Calculations on the point defect In_Mg (site 1 of 2) in magnesium sulfide (MgS) (P6₃mc, hexagonal) (1 in 16) with DFT (r2SCAN) (remark: doubtful: the moment doesn't fit the electron count, so bands are partly filled on this k-mesh) yield a calculated maximum gap around the Fermi energy of 2.591 eV and a calculated HOMO-LUMO gap of 0.000 eV. With SevenNet-l3i5 (machine-learned potential), we obtain for ZnNiZr₂Ge₂ (Immm, orthorhombic) a modulus of rigidity (Hill average) of 47.66 GPa, a Young's modulus (Voigt–Reuss–Hill average) of 127.0 GPa, a Hill-averaged Poisson ratio of 0.333, a longitudinal sound velocity v_l (polycrystalline) of 5.039 km s⁻¹, a shear sound speed (polycrystalline) of 2.524 km s⁻¹ and a θ_D from elastic constants of 329.7 K. With DFT (PBE), we obtain for the point defect Bi_Se (site 2 of 2) in HgCd₅Se₂Te₄ (P3m1, trigonal) (1 in 6) (remark: doubtful: the moment doesn't fit the electron count, so bands are partly filled on this k-mesh) a net spin magnetic moment per cell of 0.562 μB and a largest local spin magnetic moment μ_spin of 0.130 μB. With DFT (PBE), we obtain for the point defect Cr_Mn in Cu3Au-type Pt₃Mn (1 in 8) a substitution energy E_sub of 0.45 eV. With DFT (PBE), we obtain for the (100) surface of In2Ga3As5 (I-4m2) (8.2 Å film) a calculated E_g of 1.00 eV. Measurements on Ga0.6In0.4As (alloy, F-43m) find a band gap of 0.9 eV (polycrystal, direct, n-type, extrapolated to 0 K, optical absorption). Calculations on a neutral C interstitial in 4H-SiC (P63mc) (32-atom cell) with DFT (PBE) (remark: doubtful: the moment doesn't fit the electron count, so bands are partly filled on this k-mesh) yield a calculated maximum gap around the Fermi energy of 0.768 eV and a calculated HOMO-LUMO gap of 0.000 eV. Measurements on undoped SiC (4H, P63mc) find a band gap of 3.2 eV (298 K). With DFT (r2SCAN), we obtain for W2Ta2S3Te3Se2 (P3m1) a near-Fermi-level density of states (DOS, window half-width ≈ 0.4 eV) of 0.453 states/eV per atom. Calculations on beta-Zn₂BaAs₂(101) (7.8 Å film) with DFT (PBE) yield a surface formation energy of 0.63 J/m2.